| crystal | symmetry | system | theory | remark | average volume per atom [Å3/atom] |
|---|---|---|---|---|---|
| Ge2Si5C5 | P3m1, trigonal | 2 GPa | GFN1-xTB (tight binding) | doubtful: it relaxed to a cell whose proportions differ from the given one's by over 8% | 13.4 |